Calculated properties

HSE06 gives V_O near the interfaces of SiO2 on the two polar faces of 4H-SiC (interface 2, 4H-SiC (000-1) (C face)/amorphous SiO2, d = 1.7 Å into the SiO2, site bonded to 2 Si atoms) (remark: one site in one model) a net spin moment of the cell at charge -1 of 1 Bohr magnetons, a shortest Si···Si separation across the vacancy, charge state -1 of 3.81 angstrom and a Hirshfeld spin population of the most spin-polarized atom, Si, charge state -1 of 0.64 Bohr magnetons.

HSE06 gives W replacing In, plus added H, near the interface of an amorphous Al2O3 layer on amorphous In3GaZn2O8 (distance from interface 1 into the amorphous In3GaZn2O8: 2.5 Å) (remark: one site in one model) a net spin moment of the cell at charge +1 of 1 Bohr magnetons and a Hirshfeld spin population of the most spin-polarized atom, W, charge state +1 of 0.78 Bohr magnetons.

HSE06 gives N-vacancy defect near the interface between Si3N4 and Si(111) (4.2 Å from interface 2 in a-Si3N4, coordinated by 3 Si) (remark: one site in one model) a net spin moment of the cell at charge +1 of 0.00 Bohr magnetons and a shortest Si···Si separation across the vacancy, charge state +1 of 2.46 angstrom.

HSE06 predicts that a regular Si-Si bond with added 2 H near the interface of SiO2 on Si(001) (model 2) (at a depth of 1.9 Å in the Si from interface 1) (remark: one site in one model; the defect moves or rebonds away from this site) has a net spin moment of the cell at charge 0 of 0.00 Bohr magnetons.

HSE06 predicts that O vacancy with 2 added H atoms near the amorphous Al2O3/amorphous InGaZnO4 interface (distance from interface 1 into the amorphous InGaZnO4: 0.2 Å) (remark: one site in one model) has a net spin moment of the cell at charge +2 of 0.00 Bohr magnetons.

HSE06 predicts that O interstitial near the amorphous SiO2/amorphous InGaZnO4 interface (2.9 Å into the amorphous InGaZnO4 from interface 2, bonded to 2 O + 1 Zn at charge +2, bonded to 1 In + 1 Si + 2 Zn at charge -2) (remark: one site in one model; its depth differs with its charge) has a net spin moment of the cell at charge +1 of 1 Bohr magnetons, a shortest bond distance from the O atom, to a neighboring O, charge state +1 of 1.303 angstrom, an IAO partial charge on O (charge state +1) of -0.27 e and a Hirshfeld spin population of the most spin-polarized atom, O, charge state +1 of 0.55 Bohr magnetons.

HSE06 predicts that Pt adatom on a freestanding 1T-phase HfS2 monolayer (remark: such sites, shapes and spins missed their lab check) has a net spin polarization N_↑ − N_↓ in the +2 charge state of 0.0 Bohr magnetons, a nearest-neighbor Pt–S distance in charge state +2 of 2.12 angstrom, a Δz of Pt above the outermost atomic plane (q = +2) of 0.40 angstrom, a Bader partial charge on the Pt atom, cell charge +2 of -0.06 e, a net spin polarization N_↑ − N_↓ in the +1 charge state of 1 Bohr magnetons and a nearest-neighbor Pt–S distance in charge state +1 of 2.26 angstrom.

HSE06 gives an O vacancy with added N near the interface of amorphous HfO2 on amorphous InGa3Zn2O8 (0.1 Å into the amorphous HfO2 from interface 2) (remark: one site in one model) a net spin moment of the cell at charge 0 of 1 Bohr magnetons, a shortest bond length of the N atom, to Zn, charge state 0 of 1.995 angstrom, an IAO partial charge on N (charge state 0) of -0.85 e and a Hirshfeld spin population of the most spin-polarized atom, N, charge state 0 of 0.75 Bohr magnetons.